PBEsol on HSE06 geometries gives a Li–B defect pair (Li$_{\mathrm{Mg}}$–B$_{\mathrm{Mg}}$) in periclase (magnesium oxide) (charge +1, spin 1/2, about Cs symmetry, nucleus: O with 6 Mg at 2.08 to 2.14 Å, 2.89 Å from the atom with the most spin, mean of 2 alike) (remark: HSE06, which gave the structure, may spread the hole too far) a ¹⁷O isotropic hyperfine coupling constant of -1.33 MHz, a ¹⁷O anisotropic HFCC A$_{aniso}$ (A∥ = A$_{iso}$ + 2A_aniso) of -6.45 MHz, an electric quadrupole interaction constant eQV_zz/h of O-17 of -0.70 MHz and a net spin within the atom's Voronoi cell of 0.040 electrons.

PBEsol on HSE06 geometries predicts that an O–Zr defect pair (O$_{\mathrm{i}}$–Zr$_{\mathrm{Hf}}$) in monoclinic hafnium oxide (P2$_{1}$/c) (charge -1, spin 1/2, about C1 symmetry, nucleus: O with 2 O at 2.03 to 2.31 Å, 2 Hf at 2.10 to 2.18 Å and 1 Zr at 2.35 Å, part of the defect and with the most spin) (remark: this charge is never the stable one) has a ¹⁷O isotropic hyperfine coupling constant of -36.0 MHz, a ¹⁷O anisotropic HFCC A$_{aniso}$ (A∥ = A$_{iso}$ + 2A_aniso) of -83.5 MHz, an electric quadrupole interaction constant eQV_zz/h of O-17 of -7.11 MHz and a net spin within the atom's Voronoi cell of 0.526 electrons.

PBEsol on HSE06 geometries predicts that a Cu-for-Hf substitution (Cu$_{\mathrm{Hf}}$) in HfSiO$_{4}$ (hafnium silicate) (I4$_{1}$/amd) (charge -1, spin 1, about C2v symmetry, nucleus: O with 1 Si at 1.63 Å, 1 Cu at 1.99 Å and 1 Hf at 2.26 Å, 1.99 Å from the atom with the most spin, mean of 2 alike) has a ¹⁷O isotropic hyperfine coupling constant of -30.9 MHz, a ¹⁷O anisotropic HFCC A$_{aniso}$ (A∥ = A$_{iso}$ + 2A_aniso) of -10.4 MHz, an electric quadrupole interaction constant eQV_zz/h of O-17 of 4.58 MHz and a net spin within the atom's Voronoi cell of 0.126 electrons.

DD-PBE0 on HSE06 geometries predicts that a vacancy–Zn defect pair (V$_{\mathrm{O}}$–Zn$_{\mathrm{Al}}$) in sapphire (alumina) (charge +2, spin 1/2, about C1 symmetry, nucleus: O with 4 Al at 1.86 to 1.98 Å, 5.9 Å from the atom with the most spin) has a ¹⁷O isotropic hyperfine coupling constant of -4.35 MHz, a ¹⁷O anisotropic HFCC A$_{aniso}$ (A∥ = A$_{iso}$ + 2A_aniso) of -4.27 MHz, an electric quadrupole interaction constant eQV_zz/h of O-17 of 2.29 MHz and a net spin within the atom's Voronoi cell of 0.024 electrons.